Compound, Space group, Case, Functional, Remark, Result
LaRhSn2, R-3m, "Ag substituting for Rh, 1 in 8", r²SCAN+rVV10, -, substitutional energy 1.0 eV
RuIr2Co, I-4m2, "Ag substituting for Ir (site 1 of 2), 1 in 16", mBEEF, doubtful, highest spin moment of any atom 1.844 μB
B1 Cu2 Se3, "Cmc2₁, orthorhombic", -, r2SCAN, -, a-axis length 11.06 Å; b 6.455 Å; length of lattice vector c 6.082 Å; density 5.736 g/cc; mean NN distance 2.154 Å; shortest nearest-neighbor distance 2.049 Å
C2 In1 Sn1 Ti4, "P6̄m2, hexagonal", -, r2SCAN, -, a-axis length 3.148 Å; length of lattice vector c 13.93 Å; density 6.234 g/cc; mean NN distance 2.343 Å; shortest nearest-neighbor distance 2.125 Å
Mo1 Ta7, "Pmmm, orthorhombic", "vanadium at the tantalum position (site 4 of 5), on 1 of 28 sublattice sites", PET-MAD-S 1.6 (machine-learned potential), -, substitutional energy 0.1 eV
In5P2AsSb2, Imm2, "(100) surface, 6.5 Å film", SG4, -, calculated minimum direct band gap 0.634 eV
Ag1 Ba2 (101̄0), "P3̄m1, trigonal", 4.1 Å thin film, r2SCAN, -, DOS near EF (about ±0.2 eV) 1.856 states/eV per atom
LiBa2AlS4, P21/m, "(001) surface, 15.6 Å film", HSE06, -, calculated band-gap energy 3.4 eV
Cu4 Zn3, "R3̄, rhombohedral", "point defect Cd_Zn, on 1 of 12 sublattice sites", BEEF-vdW, -, DOS near EF (about ±0.4 eV) 0.270 states/eV per atom
N4 Si1 Sn1 Zn2, "I4̄, tetragonal", "point defect Bi_Sn, on 1 of 5 sublattice sites", mBJ, -, calculated largest energy gap near the Fermi level 1.005 eV; calculated energy gap between occupied and unoccupied states 0.559 eV
As1 Ga4 In1 P4, "R3m, rhombohedral", -, SG4, doubtful: it includes the strain energy of another functional's geometry, formation energy per atom -0.3 eV/atom
Cs3 F1 H2, "Immm, orthorhombic", -, DD-PBE0, -, calculated largest energy gap near the Fermi level 5.359 eV; calculated energy gap between occupied and unoccupied states 5.359 eV
Ca1 Pd9 Zr2, "P4/mmm, tetragonal", "point defect Ta_Zr, on 1 of 4 sublattice sites", r2SCAN, -, DOS near EF (about ±0.4 eV) 0.265 states/eV per atom
Ba1 Fe1 I1 O6 (112̄0), "P312, trigonal", 5.2 Å thin film, HSE06, not the ground state; doubtful: the cell isn't fully relaxed, VBM depth below vacuum 6.8 eV
KLiPdCl6, P312, -, r2SCAN, -, a-axis length 6.326 Å; length of lattice vector c 6.947 Å
Br2 Cl4 K2 Mn1 (1 0 1), "I4/mmm, tetragonal", 22.6 Å thin film, HISS, -, calculated band-gap energy 1.7 eV
Cu3 Ge2 Sr1, "P6₃/mmc, hexagonal", "point defect Ag_Cu (7-fold site), on 1 of 18 sublattice sites", HISS, -, DOS near EF (about ±0.4 eV) 0.320 states/eV per atom
Ge1 O4 V1, "I4̄, tetragonal", -, PBEsol, -, DOS near EF (about ±0.4 eV) 0.368 states/eV per atom; near-EF spin polarization 90.14 %; highest spin moment of any atom 0.739 μB
Ta2MoSe4Te2, P3m1, -, r²SCAN+rVV10, -, a-axis length 3.474 Å; length of lattice vector c 20.71 Å
Ge3 Ru4 Ti1 (1 0 0), "I4/mmm, tetragonal", 10.6 Å thin film, r²SCAN+SOC, doubtful, DOS near EF (about ±0.2 eV) 0.466 states/eV per atom
Pt2 S2 Se4 Ta1, "Cm, monoclinic", "two-dimensional (2D) nanosheet, number of layers: 2", HISS, -, DOS near EF (about ±0.2 eV) 0.273 states/eV per atom
In2 K4 O7 P1 Sc2, "P1, triclinic", middle pair, HSE06, -, d_min(P–P) 2.249 Å
Ni3 Pt2 (1 0 1), "I4/mmm, tetragonal", 10.6 Å thin film, r2SCAN, -, surface energy σ 2.1 J m-2
Cl3 La4 N1 S3, "P6₃mc, hexagonal", "point defect Ge_N, on 1 of 4 sublattice sites", r2SCAN, -, a-axis length 9.558 Å; length of lattice vector c 7.132 Å; ⟨d⟩ from the doped site to its 4 NNs 2.716 Å; relative change in mean atomic volume 3.661 %
Co1 Fe1 Ni2 Pt4, "I4/mmm, tetragonal", -, PBEsol, -, magnetization M 0.9 μ_B/atom
Ca3ZnAl3Ge2, P-62m, -, PBEsol, -, elastic tensor component C33 117.5 GPa; elastic tensor component C44 56.66 GPa; Poisson's ratio (Voigt–Reuss–Hill average) 0.214; polycrystalline longitudinal elastic wave velocity vl 5.641 km/s; shear sound speed (polycrystalline) 3.402 km/s; Debye temperature (elastic) 410.3 K
niobium digermanide, "P6₄22, hexagonal", "neutral point defect Ge_Nb, 27 atoms/cell", r²SCAN+D3(BJ)-ATM, -, DOS near EF (about ±0.4 eV) 0.342 states/eV per atom
Al3 Cu2 Pt3, "P4mm, tetragonal", "neutral point defect Hᵢ, 32-atom supercell, elemental reference states", MACE-MPA-0 (machine-learned potential), -, E_f 0.4 eV
Al2 As3 B1 In2 P2, "Cm, monoclinic", -, r2SCAN, -, formation energy per atom -0.3 eV/atom
H6 Ir1 K2 Na1, "Fm3̄m, cubic", "point defect Cd_Ir, on 1 of 4 sublattice sites", HSE06, -, calculated largest energy gap near the Fermi level 2.585 eV; calculated energy gap between occupied and unoccupied states 0.000 eV; total spin moment per cell 1 μB; highest spin moment of any atom 0.115 μB
In3 Mn1 Zr1, "P2/m, monoclinic", -, AM05, not the ground state; doubtful: it includes the strain energy of another functional's geometry, formation energy per atom 0.0 eV/atom
LiBaInCl6, P312, "neutral H interstitial, 27-atom cell", HSE06, -, calculated largest energy gap near the Fermi level 3.079 eV; calculated energy gap between occupied and unoccupied states 1.202 eV; total spin moment per cell 1 μB; highest spin moment of any atom 0.361 μB